DFT results

| formula | space group | case | functional | result |
|---|---|---|---|---|
| Li3SbNi2O6 | C2/m, no. 12 | neutral Li_Ni defect, periodic cell with 36 atoms | r²SCAN | mean outward NN displacement Δr around the defect 0.059 angstrom; largest atomic shift in the host crystal 0.178 angstrom |
| PdNi4 | - | thin (100)-oriented layer, slab thickness ca. 7 Å, Miller indices {211} in the underlying cubic lattice, Pt substitution at the outermost Ni positions | WC | workfunction 5.4 eV |